Calculated properties

compound  symmetry  system  method  result
AuSi4As2  C2/m  -  PBEsol  DOS within ~0.2 eV of EF 0.285 states/eV per atom
Sn2CaSrO6  P4/mmm  -  PBEsol  atomic volume 13.2 Å³ per atom
BaAuAl  Pnma  -  PBEsol  atomic volume 27.7 Å³ per atom
SnZrSSe3  Cm  -0.8% biaxial strain in the (100) plane  HSE06+D3(BJ)  strain energy Es 1.311 meV/atom; direction-averaged in-plane stress σip (positive for tension) -1.116 GPa